Formula & Case & Functional & Equilibrium length of the product's newly created Hf-O bond [Å] \\
\hline
hydroxylated monoclinic HfO$_2$ ($\bar{1}$11) with terminal OH, bridging OH and H$_2$O densities of 2.3, 2.3 and 2.3 nm⁻² respectively & reaction O-H* + Hf(NMe2)4 → O-Hf(NMe2)3* + HNMe2 (first ligand exchange), slab area 1.31 nm² per cell & r2SCAN+rVV10 & 2.01 \\